DFT results

* hydrogen-terminated Ge(001)-2×1 surface, neutral Bi atom on Ge's site, slab model with a 1.28 nm² lateral cell: RPBE//r2SCAN+rVV10 (remark: r2SCAN+rVV10 missed its lab check) E_seg, 9th → 3rd layer, between dimer rows (negative if favorable) -0.24 eV, E(layer 3, under a dimer row) − E(layer 9) -0.04 eV, segregation energy from layer 9 to layer 4 (between dimer rows), negative if favorable -0.19 eV, ΔE_seg (L9 → L4, sub-dimer-row site), <0 favourable 0.06 eV, ΔE(9→6), negative when favorable -0.03 eV, E_seg from the 9th to the 1st (top) atomic layer with that site's H going to the gas as ½ H2, negative if favorable -1.64 eV